Simulation summary

Calculations on the Hg2SSe (110) surface (space group #122) (10.6 Å thick film) with PBEsol+D3(BJ) yield a computed minimum direct band gap of 0.400 eV. Calculations on an In atom occupying an Ag lattice site (InAg) in Ru2NiAg (space group #65) (on 1 of 9 sublattice sites) with rev-vdW-DF2 yield a DOS near E_F (about ±0.4 eV) of 1.444 states/eV per atom. With MACE-MPA-0 (machine-learned potential), we obtain for a neutral native Ni interstitial (Ni_i) in Ni5GaSe8 (space group #119) (relative to the pure elements, supercell of 28 atoms) a formation energy E_f of 0.23 eV. With DFT-HSE06, we obtain for the Sr3AsSb (100) surface (space group #59) (9.5 Å thick film) an average nearest-neighbour interatomic distance of 3.060 Å, a height difference between the highest and lowest nuclei in the film of 8.003 Å and a shortest interatomic distance of 2.986 Å. With PBEsol+D3(BJ), we obtain for a neutral Sb monovacancy (VSb) (site 1 of 7) in InGa6Sb7 (space group #1) (relative to the pure elements, supercell of 28 atoms) (remark: doubtful: it includes the strain energy of another functional's geometry) a formation energy E_f of 2.79 eV. With DFT-HSE06, we obtain for Ba3RuPd4Au4 (space group #3) a ΔH_f of -0.43 eV/atom. Calculations on the Ti2Au (001) surface (space group #139) (16.7 Å thick film) with DFT-r2SCAN yield an average nearest-neighbour interatomic distance of 2.821 Å, a height difference between the highest and lowest nuclei in the film of 14.87 Å and a shortest interatomic distance of 2.809 Å. Calculations on Mg2CdZn2Se5 (space group #119) with r2SCAN+D4 yield an atomic volume of 25.0 Å^3/atom. With DFT-HSE06, we obtain for a neutral C interstitial defect (C_i) in SrRh6Ge3Si (space group #187) (33 atoms per supercell) a DOS near E_F (about ±0.4 eV) of 0.266 states/eV per atom. With OFR2, we obtain for the IrRhZnAl (110) surface (space group #216) (6.3 Å thick film) a WF of 4.80 eV. With PET-OMat-S (machine-learned potential), we obtain for neutral antisite Li on the U sublattice (LiU) in Li2UN2 (space group #164) (relative to the pure elements, supercell of 30 atoms) a formation energy E_f of -0.41 eV. Calculations on the AuAsTe (100) surface (space group #12) (17.7 Å thick film) with DFT-HSE06 (remark: doubtful) yield a DOS near E_F (about ±0.2 eV) of 0.275 states/eV per atom. Calculations on Pt substituting for Rh in ScRhSi3 (space group Cmmm) (25% Pt) with BLYP yield a DOS near E_F (about ±0.4 eV) of 0.388 states/eV per atom. With DFT-r2SCAN, we obtain for Sc3SiC (space group Pm-3m) a DOS near E_F (about ±0.4 eV) of 0.424 states/eV per atom. With HISS, we obtain for a neutral N vacancy (site 4 of 4) in Ti4Nb3N7 (space group C2/m) (42-atom cell) a DOS near E_F (about ±0.4 eV) of 0.270 states/eV per atom. Calculations on ScCr5 (space group C2/m) with PET-OMat-S (machine-learned potential) yield an atomic volume of 12.9 Å^3/atom. Calculations on an Al atom occupying a Ge lattice site (AlGe) (site 1 of 2) in YGe2NbO8 (space group #119) (on 1 of 8 sublattice sites) with DFT-PBEsol (remark: doubtful: the moment doesn't fit the electron count, so bands are partly filled on this k-mesh) yield a total spin magnetic moment of the cell of 0.801 μ_B and a maximum site-projected spin moment of 0.036 μ_B. Calculations on CdSb6S8I4 (space group P-1) with DFT-HSE06 yield a computed largest spacing between adjacent energy levels near the Fermi level of 2.084 eV and a computed ε(lowest unoccupied) − ε(highest occupied) of 2.084 eV. Calculations on Y3Zr2N4 (space group P-3m1) with optB88-vdW yield a DOS near E_F (about ±0.4 eV) of 0.405 states/eV per atom. With DFT (LDA), we obtain for Sn5Ge4Si3 (space group P3m1) a computed ε(lowest unoccupied) − ε(highest occupied) of 0.000 eV. Calculations on BaTeSe2 (space group C2/c) with DFT-r2SCAN yield a ΔH_f of -1.20 eV/atom. Calculations on the (110) surface of Rh2CuAl (space group Fm-3m) (8.3 Å film) with rev-vdW-DF2 yield a DOS near E_F (about ±0.2 eV) of 0.935 states/eV per atom. Calculations on La2FeCoSn2N2 (space group #115) with MACE-MPA-0 (machine-learned potential) yield an excess enthalpy over a mechanical mixture of P4/nmm LaCoSnN and P4/nmm LaFeSnN of 18.79 meV per atom. Calculations on a neutral Br monovacancy (VBr) (site 1 of 2) in WCl2Br2 (space group #71) (30 atoms per supercell) with rev-vdW-DF2 (remark: doubtful) yield a total spin magnetic moment of the cell of 0.185 μ_B and a maximum site-projected spin moment of 0.022 μ_B. With vdW-DF-C09, we obtain for the (001) surface of HfCoGe (space group Pnma) (3.6 Å film) a WF of 3.55 eV. Calculations on the (10-11) surface of ZrBr2 (space group R-3) (14.5 Å film) with vdW-DF-cx yield an ionization potential (IP) of 4.55 eV. Calculations on the La2NiGa10 (101) surface (space group #139) (4.2 Å thick film) with DFT-r2SCAN yield a surface energy γ of 1.01 J/m^2. Calculations on a neutral Cd-on-Te antisite (site 1 of 6) in CdHg2Zn3Te6 (space group Pm) (24-atom cell) with DFT-r2SCAN yield an average outward movement of the atoms coordinating the defect site of -0.073 Å and a maximum host-atom displacement of 1.571 Å. Calculations on Ca2SiSe4 (space group #65) with PBEsol+D3(BJ) (remark: doubtful: it includes the strain energy of another functional's geometry) yield a ΔH_f of -1.18 eV/atom. Calculations on Li2Co3NbO8 (space group #186) with DFT-PBEsol yield a unit cell dimension a of 5.693 Å and a c lattice constant of 9.225 Å. With DFT-PBEsol, we obtain for Al5As4Sb (space group #12) a unit cell dimension a of 6.486 Å, a b-axis length of 3.722 Å, a c lattice constant of 15.98 Å, a mass per unit volume of 4.830 g/cm^3, an average nearest-neighbour interatomic distance of 2.620 Å and an average nearest-neighbor distance around As (CN = 6) of 2.623 Å. With PET-OMat-S (machine-learned potential), we obtain for the Nb2WTiO8 (010) surface (space group #65) (10.3 Å thick film) a surface energy γ of 0.55 J/m^2.